Au5Ag2 (C2/c), (110) surface, 9.3 Å film
functional: HISS
density of electronic states g(E) within roughly 0.2 eV on either side of the Fermi level: 0.228 states/eV per atom

rhombohedral YSc2Pd4Zn (R-3m, no. 166)
functional: GGA-PBEsol
density of electronic states g(E) within roughly 0.2 eV on either side of the Fermi level: 0.673 states/eV per atom
VRH shear modulus G: 22.84 GPa
polycrystalline Young's modulus (Hill): 63.77 GPa
elastic stiffness constant C11: 164.2 GPa
elastic stiffness constant C12: 95.29 GPa
elastic stiffness constant C13: 83.50 GPa

AuCu (R-3m)
functional: BLYP
density of electronic states g(E) within roughly 0.2 eV on either side of the Fermi level: 0.291 states/eV per atom
average band velocity magnitude at EF: 11.87 10⁵ m/s

rhombohedral ordered InP0.6As0.4 (R-3m, no. 166), (11-20) face, 3.9-Å-thick slab
functional: r²SCAN
density of electronic states g(E) within roughly 0.2 eV on either side of the Fermi level: 0.221 states/eV per atom

orthorhombic CaAuGa (Imm2, no. 44), (100) face, 4.5-Å-thick slab
functional: GGA-PBEsol
density of electronic states g(E) within roughly 0.2 eV on either side of the Fermi level: 0.529 states/eV per atom

CaMg2Cu4, (100)-cut slab, thickness ≈ 8 Å, indices referred to the ordered cell, Ag substituted for the outermost Cu
functional: HSE
remark: doubtful
density of electronic states g(E) within roughly 0.2 eV on either side of the Fermi level: 0.234 states/eV per atom

tetragonal YGa6 (P4/nbm, no. 125), (101) face, 11.6-Å-thick slab
functional: r²SCAN
remark: doubtful
density of electronic states g(E) within roughly 0.2 eV on either side of the Fermi level: 0.256 states/eV per atom

hexagonal MnCuGa (P63/mmc, no. 194), (10-10) face, 10.6-Å-thick slab
functional: r²SCAN
density of electronic states g(E) within roughly 0.2 eV on either side of the Fermi level: 0.527 states/eV per atom
degree of spin polarisation around EF: -32.17 %
maximum atom-resolved spin moment: 3.957 μ_B

FeCo6Ni2, (001)-cut slab, thickness ≈ 10 Å, indices referred to the ordered cell, Pd substituted for the outermost Co
functional: HSE
density of electronic states g(E) within roughly 0.2 eV on either side of the Fermi level: 0.328 states/eV per atom
degree of spin polarisation around EF: -29.55 %
maximum atom-resolved spin moment: 3.292 μ_B

tetragonal HfPd4In3 (I4/mmm, no. 139), (100) face, 11.6-Å-thick slab
functional: GGA-PBEsol
density of electronic states g(E) within roughly 0.2 eV on either side of the Fermi level: 0.423 states/eV per atom

tetragonal Ag4Sn (I4/m, no. 87), (110) face, 13.8-Å-thick slab
functional: GGA-PBEsol
density of electronic states g(E) within roughly 0.2 eV on either side of the Fermi level: 0.313 states/eV per atom

orthorhombic Pd3Sb2 (Ibam, no. 72), (010) face, 10.9-Å-thick slab
functional: r2SCAN+rVV10
density of electronic states g(E) within roughly 0.2 eV on either side of the Fermi level: 0.450 states/eV per atom